## K$_{2}$SnGeBr$_{6}$ [R3]
DFT-HSE06 results
calculated energy band gap: 1.55 eV

## tetragonal BeAg2TiS4 [I-42m, #121], -3% strain along [100], no Poisson relaxation
TPSSh results
calculated energy band gap: 1.66 eV

## BN [Fmm2], +1% biaxial strain in the (010) plane
DFT-HSE06 results
calculated energy band gap: 4.56 eV
experiment: unstrained BN (hexagonal, P63/mmc): band gap 6.4 eV (approximate)

## SnBr$_{4}$ [I$\bar{4}$2m]
M06-SX results
calculated energy band gap: 4.39 eV